First-principles data

[GGA-PBE] WTeMo2O12 [I4mm] (remark: doubtful): hole mass (harmonic mean over directions) = 1.603 m_e
[GGA-PBE] Fe3Si [Fm-3m], (110) surface, 4.0 Å film: surface energy = 2.2 J/m2
[r²SCAN] Ca4Si5Ge3 [R3m]: density = 3.125 g/cm³, mean distance to the nearest neighbour = 2.658 Å, lattice constant a = 7.770 Å, lattice constant c = 15.81 Å, mean distance from Si to its 3 nearest neighbours = 2.452 Å, mean distance from Ge to its 3 nearest neighbours = 2.473 Å
[GGA-PBEsol] L11 CoPt(11-20), 9.3 Å film: mean distance to the nearest neighbour = 2.516 Å, distance between the film's outermost nuclei = 7.899 Å, shortest distance between two atoms = 2.395 Å
[r²SCAN] delta-TiH₂(111) [Fm-3m], 23.0 Å film (remark: doubtful: it includes the strain energy of another functional's geometry): surface energy = 1.3 J/m2
[GGA-PBEsol] CoNiCu(010) [Imm2], 5.4 Å film: density of states within about 0.2 eV of the Fermi level = 1.362 states/eV per atom, spin polarisation near the Fermi level = -75.34 %, largest spin moment on one atom = 1.890 μB
[GGA-PBE] W₃Ge₂Si₄(010) [Fmm2], 6.9 Å film: mean distance to the nearest neighbour = 2.551 Å, distance between the film's outermost nuclei = 5.162 Å, shortest distance between two atoms = 2.495 Å
[GGA-PBE] ordered GaP₀.₅As₀.₅(11-20) [P3m1], 4.0 Å film: ionization energy = 5.6 eV
[PET-OMat-S (machine-learned potential)] Y3C2I [P-3m1], neutral Y vacancy (6-fold site), 24-atom cell, from the pure elements: defect formation energy = 6.9 eV
[GGA-PBE] PdPtPb₈ [C222]: density of states within about 0.4 eV of the Fermi level = 0.496 states/eV per atom
[GGA-PBEsol] CrTaO4 [Cmmm], (010) surface, 9.8 Å film: net moment = 0.5 μB/atom
[GGA-PBEsol] Y₃In₃GaAlN₈ [C222]: mean distance from Ga to its 6 nearest neighbours = 2.299 Å